Simulation summary

With r2SCAN, we obtain for Ga migration by the vacancy mechanism in Al2O3 (R-3c) (corundum, on Al's site, paired with a vacancy of Al, charge -3) a migration barrier (in all three dimensions) of 2.38 eV and a top of the highest hop in which the guest moves of 2.10 eV.
With r2SCAN, we obtain for vacancy-assisted diffusion of substitutional Al on Ti sites in anatase TiO<sub>2</sub> (charge state -5) (remark: The guest and the vacancy have formal charges of one sign, so they may repel, and be kept together only by the definition; this method missed its lab check) a migration barrier (within the (1 0 -1) plane) of 2.32 eV.
Calculations on Ca vacancy (V<sub>Ca</sub>) diffusion in CaRu<sub>2</sub>P<sub>2</sub> (#139) (path: the easiest) with r²SCAN on a learned potential's paths yield a migration barrier of 2.09 eV.
With HSE06, we obtain for vacancy-assisted diffusion of substitutional O on C sites in 4H-SiC (charge state +2) (remark: this method missed its lab check) a migration barrier (within the (0 0 1) plane) of 4.23 eV.
Calculations on Au interstitial migration in α-quartz SiO<sub>2</sub> (charge state -1) with HSE06 yield a migration barrier (along [0 0 1]) of 0.41 eV.
With HSE06, we obtain for Cl migration by the vacancy mechanism in LiCl (rock-salt, charge +1) a migration barrier (one hop, over the shortest distance, 3.61 Å) of 0.70 eV.
Calculations on O vacancy (V<sub>O</sub>) diffusion in BaNb<sub>7</sub>O<sub>9</sub> (#123) (path: the easiest) with r²SCAN on a learned potential's paths yield a migration barrier of 2.40 eV.
With r2SCAN, we obtain for Mo migration by the interstitial mechanism in Ge (Fd-3m) (diamond-cubic, charge +1, unpaired electrons: 1) (remark: The search reached its limit of time before it had tried every likely hop, so a lower path is likelier than usual; The program warned of excitonic_instability at the lowest form or on the highest hop, so an electronic state may not be the lowest; If the spin changes on the way, to 3 unpaired electrons, the barrier in r2SCAN could be as low as 0.68 eV; If the spin changes on the way, to 5 unpaired electrons, the barrier in r2SCAN in the smaller cell could be as low as 0.83 eV) a migration barrier (in all three dimensions) of 1.00 eV.
Calculations on Ti interstitial migration in zincblende BAs (charge state 0, unpaired electrons: 2) with RPA+ on r²SCAN's orbitals (remark: r2SCAN's own value at that k-point differs by 0.39 eV from that with the cell's usual sampling, so the defect's levels disperse or its state differs; this method missed its lab check) yield a migration barrier (in all three dimensions) of 2.99 eV.
With RPA+ on HSE06's orbitals, we obtain for Br migration by the vacancy mechanism in KBr (rock-salt, charge +1) a migration barrier (one hop, over the shortest distance, 4.67 Å) of 0.72 eV.
Calculations on Ag interstitial migration in ZnTe (charge state +1) with r2SCAN (remark: this method missed its lab check) yield a migration barrier (in all three dimensions) of 0.25 eV.
With HSE06, we obtain for Ag migration by the interstitial mechanism in ZnO (P63mc) (wurtzite, charge +1) a migration barrier (within the (0 0 1) plane) of 0.41 eV.
With r2SCAN, we obtain for vacancy-assisted diffusion of substitutional Al on Zr sites in tetragonal ZrO<sub>2</sub> (charge state -5) (remark: The guest and the vacancy have formal charges of one sign, so they may repel, and be kept together only by the definition; With this defect the whole of the smaller supercell can distort from the tetragonal structure, and fall in r2SCAN by 0.8 eV; The lowest form's or the saddle's largest moves, in the smaller cell and then in HSE06, add up to over 0.8 Å, so HSE06's value is less sure) a migration barrier (along [0 0 1]) of 2.29 eV, a top of the highest hop in which the guest moves of 2.13 eV and a upper bound on the migration barrier (in all three dimensions) of 2.50 eV.
With HSE06, we obtain for Mo interstitial migration in β-Ga<sub>2</sub>O<sub>3</sub> (charge state +2, unpaired electrons: 2) (remark: In r2SCAN a form with the displaced host atom further from the guest, or the host further rearranged, lies up to 0.3 eV below the lowest compact form; this method missed its lab check) a migration barrier (along [0 1 0]) of 1.29 eV.
Calculations on N migration by the interstitial mechanism in Y3Al5O12 (garnet, charge -1) with r2SCAN (remark: this method missed its lab check) yield a migration barrier (along [1 1 -1]) of 0.96 eV.
Calculations on C migration by the interstitial mechanism in YOF (rhombohedral, charge -2) with HSE06 (remark: At the highest saddle the closed shell isn't the lowest electronic state; this method missed its lab check) yield a migration barrier (within the (0 0 1) plane) of 2.47 eV.